{"compound": "Tl5U2Br12", "space_group": "C2/m", "method": "r2SCAN+U", "Fermi-level DOS projected onto Tl 6s orbitals (per eV per Tl atom)": 0.007, "Fermi-level DOS projected onto Tl 6p orbitals (per eV per Tl atom)": 0.004, "Fermi-level DOS projected onto U 6d orbitals (per eV per U atom)": 0.025, "Fermi-level DOS projected onto U 5f orbitals (per eV per U atom)": 3.21, "Fermi-level DOS projected onto Br 4p orbitals (per eV per Br atom)": 0.046}
{"compound": "Ca2RhPt3Al4", "space_group": "P-4m2", "method": "r2SCAN", "Fermi-level DOS projected onto Ca 3d orbitals (per eV per Ca atom)": 0.28, "Fermi-level DOS projected onto Rh 4d orbitals (per eV per Rh atom)": 0.23, "Fermi-level DOS projected onto Pt 5d orbitals (per eV per Pt atom)": 0.17, "Fermi-level DOS projected onto Al 3p orbitals (per eV per Al atom)": 0.41}
{"compound": "Sr3Ca12Zn", "space_group": "P4/mmm", "method": "r2SCAN", "Fermi-level DOS projected onto Sr 4d orbitals (per eV per Sr atom)": 1.33, "Fermi-level DOS projected onto Ca 3d orbitals (per eV per Ca atom)": 0.80, "Fermi-level DOS projected onto Zn 3d orbitals (per eV per Zn atom)": 0.003}
{"compound": "Ca2Au5Si2", "space_group": "P4/mmm", "method": "r2SCAN", "Fermi-level DOS projected onto Ca 3d orbitals (per eV per Ca atom)": 0.26, "Fermi-level DOS projected onto Au 5d orbitals (per eV per Au atom)": 0.076, "Fermi-level DOS projected onto Si 3p orbitals (per eV per Si atom)": 0.25}
{"compound": "TiFe6Al6", "space_group": "Immm", "method": "r2SCAN", "Fermi-level DOS projected onto Ti 3d orbitals (per eV per Ti atom)": 0.76, "Fermi-level DOS projected onto Fe 3d orbitals (per eV per Fe atom)": 0.49, "Fermi-level DOS projected onto Al 3p orbitals (per eV per Al atom)": 0.12}
{"compound": "Hf4Zr3Ti", "space_group": "Pmm2", "method": "r2SCAN", "Fermi-level DOS projected onto Hf 5d orbitals (per eV per Hf atom)": 0.80, "Fermi-level DOS projected onto Zr 4d orbitals (per eV per Zr atom)": 0.84, "Fermi-level DOS projected onto Ti 3d orbitals (per eV per Ti atom)": 1.21}
{"compound": "SrMgZn2Ge2", "space_group": "P-3m1", "method": "r2SCAN", "Fermi-level DOS projected onto Sr 4d orbitals (per eV per Sr atom)": 0.15, "Fermi-level DOS projected onto Zn 3d orbitals (per eV per Zn atom)": 0.007, "Fermi-level DOS projected onto Ge 4s orbitals (per eV per Ge atom)": 0.020, "Fermi-level DOS projected onto Ge 4p orbitals (per eV per Ge atom)": 0.13}
{"compound": "ScZr2TiN4", "space_group": "P2/m", "method": "r2SCAN", "Fermi-level DOS projected onto Sc 3d orbitals (per eV per Sc atom)": 0.28, "Fermi-level DOS projected onto Zr 4d orbitals (per eV per Zr atom)": 0.50, "Fermi-level DOS projected onto Ti 3d orbitals (per eV per Ti atom)": 1.02, "Fermi-level DOS projected onto N 2p orbitals (per eV per N atom)": 0.10}
{"compound": "Ca2Rh3IrSn4", "space_group": "P-4m2", "method": "r2SCAN", "Fermi-level DOS projected onto Ca 3d orbitals (per eV per Ca atom)": 0.34, "Fermi-level DOS projected onto Rh 4d orbitals (per eV per Rh atom)": 0.52, "Fermi-level DOS projected onto Ir 5d orbitals (per eV per Ir atom)": 0.36, "Fermi-level DOS projected onto Sn 5s orbitals (per eV per Sn atom)": 0.046, "Fermi-level DOS projected onto Sn 5p orbitals (per eV per Sn atom)": 0.43}
{"compound": "Hf2NbAg", "space_group": "P4/mmm", "method": "r2SCAN", "Fermi-level DOS projected onto Hf 5d orbitals (per eV per Hf atom)": 0.90, "Fermi-level DOS projected onto Nb 4d orbitals (per eV per Nb atom)": 1.11, "Fermi-level DOS projected onto Ag 4d orbitals (per eV per Ag atom)": 0.090}
{"compound": "Re2N", "space_group": "P6_3/mmc", "method": "r2SCAN", "Fermi-level DOS projected onto Re 5d orbitals (per eV per Re atom)": 0.43, "Fermi-level DOS projected onto N 2p orbitals (per eV per N atom)": 0.11}
{"compound": "Fe3Zn5", "space_group": "Cmmm", "method": "r2SCAN", "Fermi-level DOS projected onto Fe 3d orbitals (per eV per Fe atom)": 0.52, "Fermi-level DOS projected onto Zn 3d orbitals (per eV per Zn atom)": 0.009}